First-principles data

Q: What does DFT-r2SCAN give for cubic SrTiO3 (Pm-3m) with F on 4.17% of the O sites (2.1×10²¹ cm⁻³) (periodic array of neutral dopants, at the undoped r2SCAN lattice, no spin-orbit coupling) (remark: the same calculation in HSE06 missed its lab check; forms that distort the whole host were lower)?
A: The optical effective mass (undoped host with as many electrons in rigid bands) is 0.783 m_e and the unscreened plasma energy (undoped host with as many electrons in rigid bands) is 1.92 eV.

Q: What does DFT-HSE06 give for a Ge-on-Al substitution paired with a Ga-on-Al substitution in corundum (aluminum(III) oxide) (charge 0, spin 1/2, about C3 symmetry, nucleus: O with 2 Al at 1.84 to 1.85 Å, 1 Ga at 2.05 Å and 1 Ge at 2.12 Å, 2.12 Å from the atom with the most spin, mean of 3 alike) (remark: this charge is never the stable one)?
A: The isotropic ¹⁷O hyperfine coupling a is -58.5 MHz, the axial ¹⁷O hyperfine coupling b (A∥ = a + 2b) is -10.5 MHz, the quadrupole coupling eQVzz/h of ¹⁷O is 2.38 MHz, the field-gradient asymmetry η is 0.42, the net spin on the atom (in its Voronoi cell) is 0.064 electrons and the net s spin on the atom (in its PAW sphere) is 0.007 electrons.

Task: estimate the HSE06 on r2SCAN geometries result for an O atom (bonded to 3 In and 1 Zn; 3.89 Å from the defect) at interstitial H (charge -1; as H on metal; nearest metals In at 1.8 Å, In at 1.9 Å, Zn at 2.9 Å, In at 3.0 Å and In at 3.2 Å) in amorphous In-Zn oxide (In:Zn = 2:1) (remark: such values missed their lab check; a learned potential made the glass; usually not the lowest form at this charge).
Answer: quadrupole coupling C_Q of ¹⁷O 3.56 MHz

Q: What does DFT-r2SCAN give for Ni at the Σ7 (321)[-111] symmetric tilt grain boundary in bcc Mo (one solute atom per 0.93 nm²) (remark: not checked against measurements)?
A: The free-surface segregation energy from a substitutional site in bulk Mo (negative if bound) (solute at its most stable site on either fracture surface) is -1.26 eV.

Task: estimate the HISS result for (O2)_i in a-GaZnO (Ga:Zn = 2:1) (at a site beside a void where it rests at charge 0 as a triplet O2 molecule, with O bonded to no metal, and O bonded to no metal, Fermi level at the conduction band minimum, against O2 gas) (remark: a learned potential made the glass; not checked against measurements, and a related check on crystals missed; without dispersion; one site in one model).
Answer: formation energy (charge 0) 0.30 eV, formation energy (charge -1) -0.27 eV and formation energy (charge -2) -1.87 eV

Task: estimate the DD-r2SCAN result for Mo on In's site next to N on O's site in bixbyite In2O3 (Ia-3) (in its lowest form at each charge) (remark: the supercell may bias an open shell's anisotropy; not checked against measurements).
Answer: slope of the formation energy with tensile biaxial strain in the (001) plane (charge +1, Fermi level at the valence band top, minimum over orientations) 15 meV/%, slope of the formation energy with tensile biaxial strain in the (001) plane (charge +1, Fermi level at the valence band top, maximum over orientations) 53 meV/%, slope of the formation energy with tensile strain under uniaxial stress along [110] (charge +1, Fermi level at the valence band top, minimum over orientations) -2 meV/% and slope of the formation energy with tensile strain under uniaxial stress along [110] (charge +1, Fermi level at the valence band top, maximum over orientations) 26 meV/%

Q: What does DD-PBE0 on HSE06 geometries give for a Si-on-N antisite defect paired with a Ge-on-Si substitution in beta-trisilicon tetranitride (charge +2, spin 1/2, on the N site with 3 Si at a mean 1.74 Å, about Cs symmetry, nucleus: N with 3 Si at 1.73 Å, 5.39 Å from the atom with the most spin, mean of 2 alike)?
A: The isotropic ¹⁴N hyperfine coupling a is 1.17 MHz, the axial ¹⁴N hyperfine coupling b (A∥ = a + 2b) is 0.28 MHz, the quadrupole coupling eQVzz/h of ¹⁴N is -2.34 MHz and the net spin on the atom (in its Voronoi cell) is 0.005 electrons.

Q: What does DD-PBE0 on HSE06 geometries give for a Ca-on-Hf substitution paired with a C-on-O substitution in monoclinic hafnium(IV) oxide (P21/c) (charge 0, spin 1, on the O site with 3 Hf at a mean 2.08 Å, about C1 symmetry, nucleus: Hf with 6 O at 2.10 to 2.17 Å and 1 C at 2.34 Å, 2.34 Å from the atom with the most spin) (remark: the isotropic part lacks core polarization)?
A: The isotropic ¹⁷⁷Hf hyperfine coupling a is 54.5 MHz and the axial ¹⁷⁷Hf hyperfine coupling b (A∥ = a + 2b) is 5.29 MHz.

Q: What does rev-vdW-DF2 give for a single P adatom on bare CoSi2(111), ending in a Si-Co-Si trilayer (remark: not checked against measurements)?
A: The adsorption energy from the free atom (negative if bound) is -4.082 eV.

Task: estimate the r2SCAN+rVV10 result for a neutral Bi atom on Si's site in hydrogen-covered Si(001) (2×1 reconstruction, lateral strain −3.0%) (2.22 nm² cell) (remark: a state is metallic, and so sensitive to the k-mesh).
Answer: mean length of the Bi atom's bonds to the host (in the third atomic layer (between the dimer rows)) 2.62 Å, mean length of the Bi atom's bonds to the host (in the third atomic layer (under a dimer row)) 2.61 Å, mean length of the Bi atom's bonds to the host (in the fourth atomic layer (between the dimer rows)) 2.62 Å, mean length of the Bi atom's bonds to the host (in the fourth atomic layer (under a dimer row)) 2.58 Å, mean length of the Bi atom's bonds to the host (in the sixth atomic layer) 2.60 Å and mean length of the Bi atom's bonds to the host (in the ninth atomic layer) 2.59 Å

Q: What does DFT-r2SCAN give for an O atom (bonded to 3 Ga; 2.89 Å from the defect) at an O vacancy holding one H (charge -1; as H on metal; the missing O was bonded to 2 In and 1 Ga; nearest metals In at 1.9 Å, In at 2.1 Å, Ga at 2.4 Å, Ga at 3.3 Å and Ga at 3.4 Å) in a-In–Ga–Zn–O with cation ratio In:Ga:Zn = 3:2:1 (remark: not checked against measurements; a learned potential made the glass; it may ionize in a larger cell; metals trap two of the electrons, and in HSE06 such forms are almost never as stable as charge +1; without the cell's charged background, about 0.2 eV higher per unit of positive charge; with the core hole its sign may differ)?
A: The initial-state O 1s binding-energy shift (relative to its element's mean in the defect-free film) is 0.04 eV and the initial-state O 1s binding-energy shift (relative to the same atom without the defect) is -0.28 eV.

Q: What does DFT-PBEsol give for Fe (elemental iron) (Im-3m) (in shear on (110) along [001], other stresses relaxed) (remark: past the first instability in PBEsol)?
A: The stiffness of the softest long-wavelength acoustic wave (at 24.5% shear strain) is -9.5 GPa.